Simulation summary

PBE predicts that hexagonal InGa₂As₃ [#186] has a ΔEf of -0.28 eV/atom. PBE predicts that tetragonal barium indium oxide [#139] has a ΔEf of -1.97 eV/atom. r2SCAN gives Sc2AlAs3 [P-6m2] (remark: doubtful: it includes the strain energy of another functional's geometry) a ΔEf of -1.01 eV/atom. PBE gives AgLi2CuS2 [P-6m2] a ΔEf of -0.58 eV/atom. MACE-MPA-0 (machine-learned potential) gives tetragonal Fe₃CoMnNi [#99] a ΔEf of 0.03 eV/atom. SevenNet-l3i5 (machine-learned potential) gives orthorhombic GaAlB₂As₄ [#25] (remark: doubtful: it relaxed to a cell whose proportions differ from the given one's by over 8%) a ΔEf of 0.34 eV/atom. PBEsol predicts that RuCu2 [Fm-3m] has a ΔEf of 1.00 eV/atom. SevenNet-0 (machine-learned potential) predicts that Zr3NbO8 [Pmm2] has a ΔEf of -3.07 eV/atom. PBE gives rhombohedral TiMoN₂ [#166] (remark: doubtful: it includes the strain energy of another functional's geometry) a ΔEf of -1.14 eV/atom. r2SCAN predicts that tetragonal SnZn₃O₄ [#123] has a ΔEf of -1.16 eV/atom. PET-OMat-S+D3(BJ) (machine-learned potential) predicts that monoclinic BiSbTe₃ [#8] has a ΔEf of -0.17 eV/atom. PBEsol predicts that rhombohedral V₂RuNiSi₂ [#160] has a ΔEf of -0.40 eV/atom. optB88-vdW predicts that monoclinic Al₄AsN₃ [#8] has a ΔEf of -1.13 eV/atom. WC gives a two-dimensional crystal of bismuth(III) chloride (remark: doubtful: it includes the strain energy of another functional's geometry) a ΔEf of -1.02 eV/atom. SCAN gives monoclinic In₅BSbPAs₄ [#6] (remark: doubtful: it includes the strain energy of another functional's geometry) a ΔEf of -0.06 eV/atom. PET-OMat-S (machine-learned potential) predicts that orthorhombic Hf₃MoN₄ [#65] has a ΔEf of -1.44 eV/atom. LDA predicts that Na2TaNbO6 [P4/mmm] has a ΔEf of -2.85 eV/atom. PBEsol predicts that orthorhombic CrNbSe₄ [#65] has a ΔEf of -0.50 eV/atom. PET-OMat-S (machine-learned potential) gives trigonal WMo₂N₃ [#164] a ΔEf of -0.42 eV/atom. r2SCAN gives InB5N3P3 [Amm2] (remark: doubtful: it includes the strain energy of another functional's geometry) a ΔEf of 0.02 eV/atom. LDA gives tetragonal Li₂PdH₂ [#139] (remark: doubtful: it includes the strain energy of another functional's geometry) a ΔEf of -0.52 eV/atom. PBEsol gives hexagonal AuAgIn [#194] a ΔEf of -0.07 eV/atom. PBE+D3(BJ) predicts that AuAlSTe [R3m] has a ΔEf of -0.32 eV/atom. revPBE predicts that Ag2PbO2 [C2/c] (remark: doubtful: it includes the strain energy of another functional's geometry) has a ΔEf of -0.48 eV/atom.